Calculated properties

formula & symmetry & theory & elastic constant C33 [GPa] & elastic constant C44 [GPa] & elastic constant C66 [GPa] \\
\hline
cubic BaSnO₃ & Pm3̄m & LAK & 288 & 110 & 110 \\
brownmillerite-type Ca₂Fe₂O₅ & - & r²SCAN+D3 & 229 & 67.6 & 64.4 \\